gaseous Cr(OH)2, name: dihydroxochromium
functional: ωB97M-V//ωB97X-D3(BJ)
chromium 3d content of the orbital containing the added electron in the relaxed negative ion: 75 %
oxygen 2p content of the orbital containing the added electron in the relaxed negative ion: 20 %
excess-electron orbital weight outside the occupied free-atom shells (relaxed anion): 5 %
√⟨r²⟩ of the excess-electron orbital at the anion's equilibrium structure: 1.2 Å

gaseous CrS3, name: chromium trisulfide
functional: ωB97M-V//ωB97X-D3(BJ)
remark: spin-contaminated
chromium 3d content of the orbital containing the added electron in the relaxed negative ion: 88 %
chromium 4s content of the orbital containing the added electron in the relaxed negative ion: 6 %
√⟨r²⟩ of the excess-electron orbital at the anion's equilibrium structure: 1.0 Å

gaseous CrO2F, name: fluorodioxochromium
functional: ωB97M-V//ωB97X-D3(BJ)
chromium 3d content of the orbital containing the added electron in the relaxed negative ion: 54 %
oxygen 2p content of the orbital containing the added electron in the relaxed negative ion: 32 %
fluorine 2p content of the orbital containing the added electron in the relaxed negative ion: 7 %
excess-electron orbital weight outside the occupied free-atom shells (relaxed anion): 6 %
√⟨r²⟩ of the excess-electron orbital at the anion's equilibrium structure: 1.3 Å

gaseous CrO2Cl2, name: dichlorodioxochromium
functional: ωB97M-V//ωB97X-D3(BJ)
chromium 3d content of the orbital containing the added electron in the relaxed negative ion: 59 %
chlorine 3p content of the orbital containing the added electron in the relaxed negative ion: 18 %
oxygen 2p content of the orbital containing the added electron in the relaxed negative ion: 18 %
excess-electron orbital weight outside the occupied free-atom shells (relaxed anion): 5 %
√⟨r²⟩ of the excess-electron orbital at the anion's equilibrium structure: 1.4 Å